Calculated properties

Formula  Case  Method  Remark  out-of-plane IR intensity per cell [km/mol]
SiO$_2$(101) (α-cristobalite, 4.9 single silanols/nm²)  band of the antisymmetric deformation of CH3 bonded to C (12 modes per cell) at the reacting site after the step O-H* + Hf(OiPr)4 → O-Hf(OiPr)3* + iPrOH, lateral cell size 1.6 nm²  rev-vdW-DF2  not checked against measurements; the product may have lower forms  16